Compound  Space group  Case  Method  Donor transition level below the conduction band minimum [eV]  Defect acceptor level above the valence band edge [eV]  Depth of the deepest CTL from the closest band edge [eV]
MgSiO3  Pbcn  interstitial Si  r2SCAN, against HSE06's band edges  2.75  5.33  2.75
CuZn2AlSe4  I-42m, tetragonal  P interstitial  r2SCAN, against HSE06's band edges  1.48  1.29  0.95